Calculated properties

- tetragonal La4310, under uniaxial strain of +1.5% in the [001] direction: revPBE (remark: doubtful) largest on-site spin moment 0.003 μB
- SnWO5 [C2]: r²SCAN effective mass of electrons 1.30 mₑ
- SrInSn [P63/mmc]: MACE-MPA-0 (machine-learned potential) shear modulus (VRH average) 22.81 GPa, isotropic Young's modulus in the Voigt–Reuss–Hill (VRH) scheme 56.34 GPa, elastic stiffness constant C11 74.04 GPa, elastic stiffness constant C12 29.11 GPa, elastic stiffness constant C13 20.77 GPa, elastic stiffness constant C33 43.51 GPa
- Ti2SnGeO8 [Cmm2]: LDA mh* (harmonic average over directions) 1.622 mₑ
- HfSnO4 [Cmmm], +1% uniaxial strain along [001], other dimensions held: PBE softest optical mode frequency at q = 0 (negative if unstable) 114.6 cm-1
- TiV2Si2C5 [R3m]: vdW-DF2 average volume per atom 12.2 Å³/atom
- Mo2SeTe3, sheet: HSE06 calculated minimum direct band gap 1.764 eV
- Ni2Ge [P63/mmc]: revTPSS density of states within about 0.2 eV of the Fermi energy 0.625 states/eV per atom